DFT results

a-Mg0.59Si0.41OxNy (N/(N+O) = 0.1)
functional: r2SCAN meta-GGA
remark: a learned potential made the glass
formation energy per atom: -2.730 eV per atom

a-Ge18Sb19Se53.5Te9.4
functional: r2SCAN+D3
remark: a learned potential made the glass
formation energy per atom: -0.164 eV per atom